DFT results

At the r2SCAN+SOC level, Ca3Li2P4Zn2 [P-3m1] shows a formation energy per atom of -1.0 eV atom⁻¹. At the r²SCAN level, NaRhS2 [P-3m1] (+2% uniaxial strain along [11-20], other dimensions held) shows an E_strained − E_unstrained of 3.538 meV per atom and a tension-positive uniaxial stress of 3.144 GPa. According to r²SCAN, RuV2 [P4/mmm] (remark: without LO-TO splitting) has a highest-frequency Γ mode without LO–TO splitting of 330 1/cm. At the PET-OMAD-S+D3(BJ) (machine-learned potential) level, S2SeY2 [R-3m] shows a V/N of 24 Å³ per atom.